Simulation summary

Compound	Space group	System	Theory	Electronic contribution to the dielectric constant as entered in AMSET
RhTaO<sub>4</sub>	I4<sub>1</sub>md	-	perturbation theory (r²SCAN)	7.6
Ga2SbSe4	P4/nnc	temperature: 900, bands: hse06, carriers: holes, doping: 19	perturbation theory (r²SCAN)	8.4